Simulation summary

formula  symmetry  system  functional  remark  net spin moment of the cell [μB]  largest spin moment on one atom [μB]
ordered Hf<sub>0.5</sub>Zr<sub>0.5</sub>O<sub>2</sub>  P-4m2  nitrogen incorporated on the oxygen sublattice (10-fold site), N doping level: 6.25%  LDA  -  1  0.403
ZrTi<sub>2</sub>S<sub>6</sub>  P-3m1  bromine incorporated on the sulfur sublattice (site 2 of 3), Br doping level: 16.7%  r²SCAN  doubtful  0.248  0.121
ordered K<sub>0.2</sub>Na<sub>0.8</sub>Cl  C2/m  neutral sodium self-interstitial, 30-atom simulation cell  r²SCAN  doubtful: the moment doesn't fit the electron count, so bands are partly filled on this k-mesh  0.557  0.018
Al<sub>3</sub>PAs<sub>2</sub>  Cc  neutral arsenic monovacancy (site 1 of 2), 36-atom simulation cell  HSEsol  doubtful  0.000  0.000
α-cristobalite SiO<sub>2</sub>  -  boron incorporated on the silicon sublattice, B doping level: 25%  vdW-DF-C09  doubtful  0.005  0.003
HfWO<sub>5</sub>  Pmma  neutral hafnium monovacancy, 28-atom simulation cell  vdW-DF2  -  4  1.126
ordered W<sub>0.25</sub>Mo<sub>0.75</sub>S<sub>1.5</sub>Se<sub>0.5</sub>  P-6m2  neutral antisite sulfur on the molybdenum sublattice (site 2 of 2), 36-atom simulation cell  PBE+D3(BJ)  -  0.082  0.031
orthorhombic SiS<sub>2</sub>  -  antimony incorporated on the sulfur sublattice, substituted fraction x = 1/24  PBE+D3(BJ)  -  1.002  0.301
ordered Ga<sub>0.5</sub>Al<sub>0.5</sub>As  Cm  neutral gallium monovacancy (site 2 of 3), 36-atom simulation cell  MS2  -  1.078  0.186
GaAl5N6  P31m  Si substituting for N (site 2 of 3), 1 in 18  WC  -  1  0.209
LiScCoH5  P4/nmm  Hf substituting for Sc, 1 in 4  PBE  doubtful: the moment doesn't fit the electron count, so bands are partly filled on this k-mesh  0.703  0.111
ordered Ge<sub>0.5</sub>Si<sub>0.5</sub>O<sub>2</sub>  Pmmm  iron incorporated on the germanium sublattice (site 1 of 2), Fe doping level: 25%  PBEsol  -  2  1.563